harmonic transition-state theory on r2SCAN+rVV10//rev-vdW-DF2 predicts that the reaction Mo(CH2CHCH2)Cp(CO)2* → Mo(CH2CHCH)Cp(CO)2* + H* on Mo(110) precovered with 11.4 H per nm² (1.75 nm² cell) (remark: the same calculation in rev-vdW-DF2 missed its lab check on clean surfaces' barriers; may be too fast, as any rise to the separated fragments isn't counted) has a log10 of the reactive sticking probability at 300 °C, assuming no blocking by the layer of 0.0.
harmonic transition-state theory on RPBE//rev-vdW-DF2 gives the reaction SiF3CH3* → SiF2CH3* + F* on Si-terminated tetragonal MoSi2(112) precovered with 14.5 F per nm² (1.24 nm² cell) (remark: the layer has a lower arrangement that the search missed; the surface itself rearranges; counts from the reactant's rearranged layer; the top may be too high, as its layer is in a higher form than the reactant's; may include a further rebuilding of the surface) a log10 of the reactive sticking probability at 300 °C, assuming no blocking by the layer of -32.3.